{"formula": "PbGe2F6", "sg": "C2/m", "xc": "GLLB-SC", "hole mass (harmonic mean over directions) [m_e]": 1.686}
{"formula": "indium gallium sulfide (InGaS3)", "sg": "P61", "case": "4.5 GPa", "xc": "GAM", "hole mass (harmonic mean over directions) [m_e]": 1.548}
{"formula": "C10H24Cu2N4O8", "sg": "P-1", "case": "2 GPa", "xc": "r2SCAN+D3(BJ)", "remark": "not the ground state; doubtful: two programs disagree under rVV10", "hole mass (harmonic mean over directions) [m_e]": 2.772, "largest spin moment on one atom [μB]": 0.641}
{"formula": "Ba3CaSe4", "sg": "P4/mmm", "xc": "r2SCAN", "hole mass (harmonic mean over directions) [m_e]": 0.529, "shear modulus (Hill average) [GPa]": 24.33, "Young's modulus (Hill average) [GPa]": 60.86, "elastic constant C11 [GPa]": 70.88, "elastic constant C12 [GPa]": 35.77}